When the etch step (*O)SnF3 + H2O(g) → *OH + SnF3(OH)(g) (H2O breaking the last Sn-O back bond; once the site has reacted with 2 HF; Sn in place of the reacting Si atom; the site also has a dative bond to *OH) on single-silanol-terminated (101) surface of α-cristobalite SiO2 with a hydroxyl density of 4.9 nm⁻² (1.63 nm² cell) is calculated with HSE06-D3(BJ)//r2SCAN+rVV10 with a ωB97M-V cluster correction (remark: not checked against measurements), the pre-reaction adsorption energy (negative = favorable) is -0.91 eV.